DFT results

compound  symmetry  system  functional  remark  result
GeHfMo(100) surface  Pnma  slab thickness = 10.4 Å  r2SCAN  -  work function 3.25 eV
GaO6ScZn3  R3m  neutral Zn vacancy defect (site 3 of 3), simulation box of 33 atoms  LDA  -  net spin magnetic moment per cell 1.932 μB; highest spin moment of any atom 0.427 μB
Al5HfRh2(100) surface  I4/mmm  slab thickness = 6.1 Å  optPBE-vdW  -  work function 4.62 eV
CoFeNi(001) surface  Pnma  slab thickness = 7.4 Å  HSE06  -  work function 4.02 eV
Co6Si5Ti  P2/m  neutral Si vacancy defect (12-fold site), simulation box of 48 atoms  PBEsol  -  mean outward displacement of first-shell atoms from the defect site -0.043 Å; maximum change in position of a host atom 0.413 Å
CuI2O6  P21  S substituting for O (site 3 of 6), 1 in 24  HSE06  doubtful: it includes the strain energy of another functional's geometry  substitution energy 2.21 eV
Cd2Zn3S3Se2  Imm2  (100) surface, 6.0 Å film  PET-OMAD-S+D3(BJ) (machine-learned potential)  -  surface energy 0.70 J/m^2
Al5Mo2Ni  P4/mmm  Re substituting for Mo (next to 12 Al), 1 of 8 replaced  PBEsol  -  DOS within ~0.4 eV of E_F 0.648 states/eV per atom
Ge6SiSn5  P1  neutral Ge on the Sn site (next to 1 Ge, 2 Si and 1 Sn), simulation box of 24 atoms  r2SCAN  -  DOS within ~0.4 eV of E_F 0.082 states/eV per atom
BeHgS2  P-4m2  Al substituting for Hg, 1 in 8  r²SCAN+SOC  -  substitution energy -0.85 eV
AlZn7  Fm-3m  Hg substituting for Al, 1 of 4 replaced  r²SCAN+SOC  -  substitution energy 0.37 eV
lithium hexahydridoplatinate(IV)  Fm-3m  (111) surface plane, slab thickness = 15.3 Å  HISS  -  computed smallest direct gap 4.908 eV